Simulation summary

We ran r2SCAN meta-GGA on triclinic KNdS$_{2}$O$_{8}$ [P$\bar{1}$] (temperature: 300 K) and found that its third-order force as a percentage of the second-order force for classical thermal displacements is 13, its four-phonon share of heat-carrying phonon scattering in per cent is 21 and its percent of lattice heat conduction due to interband phonon tunneling is 38. We ran r2SCAN meta-GGA on rosiaite (PbSb$_{2}$O$_{6}$) (temperature: 600 K) and found that its third-order force as a percentage of the second-order force for classical thermal displacements is 18, its four-phonon share of heat-carrying phonon scattering in per cent is 19 and its percent of lattice heat conduction due to interband phonon tunneling is 12. We ran r2SCAN meta-GGA on AlV$_{2}$C MAX phase [P6$_{3}$/mmc] (temperature: 300 K) and found that its third-order force as a percentage of the second-order force for classical thermal displacements is 12, its four-phonon share of heat-carrying phonon scattering in per cent is 14 and its percent of lattice heat conduction due to interband phonon tunneling is 0.00. When trigonal SrLi$_{2}$SiO$_{4}$ [P3$_{1}$21] (temperature: 600 K) is calculated with r2SCAN meta-GGA, the third-order force as a percentage of the second-order force for classical thermal displacements is 23, the four-phonon share of heat-carrying phonon scattering in per cent is 9 and the percent of lattice heat conduction due to interband phonon tunneling is 30. We ran r2SCAN meta-GGA on monoclinic W$_{2}$HoKO$_{8}$ [C2/c] (temperature: 300 K) and found that its third-order force as a percentage of the second-order force for classical thermal displacements is 14, its four-phonon share of heat-carrying phonon scattering in per cent is 9 and its percent of lattice heat conduction due to interband phonon tunneling is 13. We ran r2SCAN meta-GGA on rhombohedral ULa$_{6}$O$_{12}$ [R$\bar{3}$] (temperature: 300 K) and found that its third-order force as a percentage of the second-order force for classical thermal displacements is 13, its four-phonon share of heat-carrying phonon scattering in per cent is 5 and its percent of lattice heat conduction due to interband phonon tunneling is 9. When rhombohedral ordered Ga$_{0.5}$Al$_{1.5}$O$_{3}$ [R$\bar{3}$] (temperature: 300 K) is calculated with r2SCAN meta-GGA, the third-order force as a percentage of the second-order force for classical thermal displacements is 11, the four-phonon share of heat-carrying phonon scattering in per cent is 3 and the percent of lattice heat conduction due to interband phonon tunneling is 4. We ran r2SCAN meta-GGA on BaSr2Ca2F10 [I4/mmm] (at 300 K) and found that its third-order force as a percentage of the second-order force for classical thermal displacements is 20, its four-phonon share of heat-carrying phonon scattering in per cent is 10 and its percent of lattice heat conduction due to interband phonon tunneling is 14. We ran r2SCAN meta-GGA on rhombohedral Sc$_{6}$PtO$_{12}$ [R$\bar{3}$] (temperature: 600 K) and found that its third-order force as a percentage of the second-order force for classical thermal displacements is 22, its four-phonon share of heat-carrying phonon scattering in per cent is 36 and its percent of lattice heat conduction due to interband phonon tunneling is 47. When monoclinic WMgGdNaO$_{6}$ [P2$_{1}$] (temperature: 300 K) is calculated with r2SCAN meta-GGA, the third-order force as a percentage of the second-order force for classical thermal displacements is 15, the four-phonon share of heat-carrying phonon scattering in per cent is 4 and the percent of lattice heat conduction due to interband phonon tunneling is 10. When tetragonal MnAg$_{2}$GeTe$_{4}$ [I$\bar{4}$2m] (temperature: 300 K) is calculated with r²SCAN+rVV10, the third-order force as a percentage of the second-order force for classical thermal displacements is 24, the four-phonon share of heat-carrying phonon scattering in per cent is 27 and the percent of lattice heat conduction due to interband phonon tunneling is 10. We ran r²SCAN+rVV10 on trigonal MoWTeSeS$_{2}$ [P3m1] (temperature: 600 K) and found that its third-order force as a percentage of the second-order force for classical thermal displacements is 17, its four-phonon share of heat-carrying phonon scattering in per cent is 6 and its percent of lattice heat conduction due to interband phonon tunneling is 0.00.